Computed values

Q: What does DFT (LDA) give for Fe6AlGe in #123?
A: The density of states within about 0.2 eV of the Fermi level is 1.025 states/eV per atom, the spin polarisation near the Fermi level is -23.32 % and the largest spin moment on one atom is 2.059 μB.

Task: estimate the DFT-r2SCAN result for ordered In0.8Al0.2P0.2As0.8 in #160.
Answer: lowest optical phonon at the zone centre (negative if imaginary) 35.10 cm⁻¹

Q: What does DFT (LDA) give for ordered Hg0.5Zn0.5Se0.75Te0.25 in #6 (keeping the Cd2Zn2Se3Te lattice)?
A: The computed band gap is 0.00 eV.

Q: What does DFT-r2SCAN give for GaTaO4 in #216?
A: The lowest optical phonon at the zone centre (negative if imaginary) is 19.16 cm⁻¹, the mean electronic relative permittivity is 2.248, the long-wavelength refractive index (mean over directions) is 1.499 and the birefringence (extraordinary less ordinary index) is 0.000.

Task: estimate the MACE-MPA-0 (machine-learned potential) result for Y2PdGe in Amm2.
Answer: lowest optical phonon at the zone centre (negative if imaginary) 93.18 cm⁻¹

Q: What does DFT-r2SCAN give for ReGe in #198?
A: The density is 14.62 g/cm³, the mean distance to the nearest neighbour is 2.449 Å, the lattice constant a is 4.899 Å and the mean distance from the Ge site to its 13 nearest neighbours is 2.817 Å.

Task: estimate the DFT-PBEsol result for Ca2Co3Au in R-3m (-1% biaxial strain in the (10-10) plane).
Answer: net magnetic moment 0.59 μB/atom

Q: What does DFT-r2SCAN give for ordered Sn0.6Si0.3Ge0.1 in #160 (under an applied pressure of 1.5 GPa)?
A: The computed band gap is 0.00 eV.